GeSb2STe3, sheet by DFT-PBE (remark: doubtful) -> electron affinity 4.6 eV
ε-indium(III) sulfide(10-11) surface, film 8.2 angstroms in thickness by DFT-PBEsol -> electron affinity 5.4 eV
alpha-quartz silica(0001) surface (P3221), film 9.1 angstroms in thickness by DFT (LDA) -> electron affinity 4.9 eV; vs lab value: SiO2 (amorphous): electron affinity = 0.9 eV (300 K, approximate)
ordered Ba0.5Sr0.5O2(100) surface (Pmn21), film 5.1 angstroms in thickness by DFT-PBEsol -> electron affinity 0.9 eV
ordered Sc0.75In0.25N(010) surface (P21/m), film 8.1 angstroms in thickness by SCAN -> electron affinity 3.0 eV
NaNbO3, (10-11) film, about 9 Å thick, with Se for the outermost O by DFT-PBE -> electron affinity 3.8 eV
CdPbSSe (R3m), (11-20) surface, 8.1 Å film by revPBE -> electron affinity 3.4 eV
chalcopyrite cadmium germanium arsenide(110) surface, film 16.8 angstroms in thickness by DFT-PBEsol -> electron affinity 4.4 eV
lead(II) bromide (Cmce), sheet, 4 ML by LAK -> electron affinity 4.1 eV
MgZn3O4 (Amm2), (010) surface, 7.7 Å film by DFT (LDA) (remark: doubtful: the cell's symmetry or starting geometry may have kept it from a lower structure) -> electron affinity 6.2 eV
ordered InSe0.5S0.5 (Cm), sheet, 3 ML by PBEsol+D3(BJ) (remark: doubtful) -> electron affinity 3.8 eV
GeSb2Se2Te2 (R3m), sheet, thickness 1 layer by DFT-PBE (remark: doubtful) -> electron affinity 4.0 eV
2H-gallium arsenide(11-20) surface, film 4.0 angstroms in thickness by PW91 -> electron affinity 3.7 eV; vs lab value: GaAs (cubic, F-43m): electron affinity = 4.07 eV
ordered Mg0.75Zn0.25O(11-20) surface (P3m1), film 6.6 angstroms in thickness by HSE06@PBE -> electron affinity 2.9 eV
CsKBr2 (R-3m), (11-20) surface, 9.9 Å film by DFT-PBE -> electron affinity 1.7 eV
CsTlP2S6(100) surface (Imm2), film 10.6 angstroms in thickness by DFT-PBEsol -> electron affinity 4.1 eV